Simulation summary

Compound, Space group, Case, Functional, Result
PdIr2Si2, P4/mbm, -, BLYP, density of states N(E) averaged over approximately EF ± 0.2 eV 0.326 states/eV per atom
RbBeCl3, C2/m, "neutral Cl interstitial, 30-atom cell", HSE12s, theoretical largest energy gap near the Fermi level 4.364 eV; theoretical HOMO-LUMO energy gap ΔEHL 2.394 eV; total magnetic moment per cell 1 μB; maximum spin magnetic moment on a single atom 0.388 μB
AuAsTe(010), Cm, 6.0 Å film, HSE03+SOC, E_vac − E_VBM 5.03 eV
Sc4C3, I-43d, -, r2SCAN meta-GGA, cell volume per atom 13.3 Å^3/atom
rock-salt CdO, -, "substitutional bismuth impurity at the cadmium site, 1 in 16", optB86b-vdW, density of states N(E) averaged over approximately EF ± 0.4 eV 0.049 states/eV per atom
Co2NbTa(010), P21/m, 7.8 Å film, r2SCAN meta-GGA, work function Φ 4.44 eV
CuAg2SbTe4, I-42m, -, HSE06 hybrid DFT, density of states N(E) averaged over approximately EF ± 0.2 eV 0.155 states/eV per atom
Zn3PtSr2Ge4, P-4m2, "neutral platinum-on-germanium antisite defect (site 1 of 3), 30-atom cell", HSE06 hybrid DFT, density of states N(E) averaged over approximately EF ± 0.4 eV 0.316 states/eV per atom
Ag2H2F5(010), Immm, 9.6 Å film, optPBE-vdW, density of states N(E) averaged over approximately EF ± 0.2 eV 0.586 states/eV per atom
AlNb4C2As, P-6m2, -, HSE06 hybrid DFT, density of states N(E) averaged over approximately EF ± 0.2 eV 0.311 states/eV per atom
Sr6PtBi2, P-62m, "(10-10) surface, 7.6 Å film", optPBE-vdW, density of states N(E) averaged over approximately EF ± 0.2 eV 0.669 states/eV per atom
AlGa2InSb4, P-4m2, -, TM, theoretical largest energy gap near the Fermi level 0.328 eV; theoretical HOMO-LUMO energy gap ΔEHL 0.328 eV
Sc4TiN4, I4/m, "(100) surface, 3.5 Å film", HSE06 hybrid DFT, work function Φ 2.27 eV
MgHfZn, P4/nmm, "(100) surface, 9.6 Å film", optB88-vdW, density of states N(E) averaged over approximately EF ± 0.2 eV 0.654 states/eV per atom
WRuO5(100), Pmma, 5.8 Å film, HSE03, theoretical energy gap 0.00 eV
InAu12Mg3, P4/mmm, "substitutional lithium impurity at the gold site (site 4 of 5), 1 in 24", DFT (PBEsol), ΔE_sub -0.52 eV